compound & space group & case & functional & remark & result \\
\hline
GeBiSbSe$_4$ & - & 2D form & DFT-LDA & doubtful: the gap is so narrow that the bands may be crossed or inverted & calculated smallest direct gap 0.407 eV \\
MoWO$_6$ & Fm$\bar{3}$m & (1,1) superlattice & DFT (PBE) & - & calculated band gap 0.23 eV \\
Zr2CSe MAX phase & P63/mmc & - & MACE-MPA-0 (machine-learned potential) & - & bulk modulus 151 GPa \\
PdPtSi$_2$ & P2$_1$/m & (1,1) superlattice & DFT (PBE) & doubtful: it includes the strain energy of another functional's geometry & formation energy -0.58 eV per atom \\
CsSnIClBr & Pmm2 & 2 + 2 superlattice & DFT (PBEsol) & - & electron effective mass 0.27 electron masses \\
HfSTe & - & 2D form, two stacked monolayers, same orientation, sulfur over hollow sites & LDA (VWN) & - & density of states within about 0.2 eV of the Fermi level 0.356 states/eV per atom \\
lithium thiophosphate & I$\bar{4}$2m & - & DFT (PBE) & - & density 1.886 g/cm³; mean distance to the nearest neighbour 2.211 Å; lattice constant a 5.580 Å; lattice constant c 10.18 Å; mean distance from S to its 4 nearest neighbours 2.360 Å \\
MoTe2 & - & sheet, two layers, turned 180°, Te over Mo & DFT-LDA & - & calculated band gap 0.88 eV \\